First-principles data

Formula & System & Functional & Remark & Result \\
\hline
SiH3(NiPr2) on an AlN(0001) slab with NH2 on three out of four top Al atoms and NH3 on the others & undissociated, 1.00 molecules/nm² & rev-vdW-DF2//r2SCAN+rVV10 & not checked against measurements; the slab has an unscreened polarization field & E_ads (negative for stable adsorption) -0.47 eV \\
amorphous Ga-Zn mixed oxide with a molar Ga-to-Zn ratio of 1:2 & Zn atom (bonded to 4 O at 1.92 to 2.02 Å) (the lower in coupling of 2 such), melt-quench model no. 1, without defects & LAK on r2SCAN geometries & such values missed their lab check; a learned potential made the glass & C_Q (e²qQ/h) of ⁶⁷Zn -13.3 MHz \\
amorphous InGaZnO4 & In atom (neighbours O at 2.15, 2.16, 2.20, 2.21, 2.26 and 2.35 Å; nearest metal Zn at 3.16 Å; 5.27 Å from the defect) at an O vacancy (charge +1; the missing O was bonded to 2 In and 2 Zn; nearest metals Zn at 1.9 Å, In at 2.1 Å, In at 2.4 Å, Ga at 3.0 Å and Zn at 3.4 Å) & LAK on r2SCAN geometries & a learned potential made the glass; it may ionize in a larger cell; this form is never the stable one in HSE06 & s-projected atomic spin population (PAW sphere) 0.002 electrons; p-orbital spin population in the atom's PAW sphere 0.000 electrons; net spin of d character in the atom's projector augmented-wave sphere 0.000 electrons \\
adsorbate-free CoSi2(111) cut to expose an intact Si-Co-Si sandwich layer & N atom (bonded to 2 C and Ta; N-C 1.45 to 1.46 Å, N-Ta 1.98 Å) of intact adsorbed Ta(NMe2)5, θ = 0.91 nm⁻² & r2SCAN on r2SCAN+rVV10 geometries & at best metastable, as a reacted form is lower & ground-state Bader charge of N -1.25 e \\